Compound; Symmetry; Method; Result
TlCa2PuBr8; P2/m; r2SCAN+rVV10; "valence-band separation E_v1 − E_v2 within the VBM spin channel 0.13 eV; absolute energy difference between the majority- and minority-spin VBMs 0.51 eV"
VTaCa2O6; P-1; r2SCAN+U; valence-band separation E_v1 − E_v2 within the VBM spin channel 0.01 eV
NpLi2N2; P-3m1; DFT-r2SCAN; valence-band separation E_v1 − E_v2 within the VBM spin channel 0.00 eV
TaPdBa4O8; Cmmm; DFT-r2SCAN; valence-band separation E_v1 − E_v2 within the VBM spin channel 0.55 eV
CoAs4F18; P2_1/c; r2SCAN+U+rVV10; "valence-band separation E_v1 − E_v2 within the VBM spin channel 0.00 eV; absolute energy difference between the majority- and minority-spin VBMs 0.45 eV"
Nd2Cu2O5; Pbam; DFT-r2SCAN; valence-band separation E_v1 − E_v2 within the VBM spin channel 0.00 eV
Co2ZnAgF8; Cmmm; r2SCAN+U; valence-band separation E_v1 − E_v2 within the VBM spin channel 0.06 eV
AgTeS2O8; C2/m; r2SCAN+rVV10; valence-band separation E_v1 − E_v2 within the VBM spin channel 0.01 eV
SrAgC2O6; C2/c; DFT-r2SCAN; valence-band separation E_v1 − E_v2 within the VBM spin channel 0.24 eV
NiLaB3O7; Cmme; r2SCAN+U; valence-band separation E_v1 − E_v2 within the VBM spin channel 0.33 eV
Ga2MnTe3S; P1; r2SCAN+rVV10; valence-band separation E_v1 − E_v2 within the VBM spin channel 0.09 eV
NpMg2Na3S6; C2/m; DFT-r2SCAN; valence-band separation E_v1 − E_v2 within the VBM spin channel 0.16 eV